Computed values

| Formula | System | Method | Remark | Electron barrier Φe at the interface with negative bound polarization charge [eV] | n-type SBH (polarization into the interface) [eV] | Hole Schottky barrier height with polarization pointing away from the interface [eV] | p-type Schottky barrier with polarisation pointing towards the interface [eV] |
|---|---|---|---|---|---|---|---|
| Ru(0001)/w-Al0.67Sc0.33N(0001)/Ru(0001) junction in short circuit | 8 cation planes thick, ordered alloy with zigzag chains of the rarer cation, hcp Ru strained to fit the film, abrupt single-domain model, with 1/3 N removed for each outermost cation at its top interface, polarized toward the top interface | LDA on r2SCAN+rVV10 geometries | the same calculation in HSE06 missed its lab check | 1.05 | 0.55 | 1.62 | 2.11 |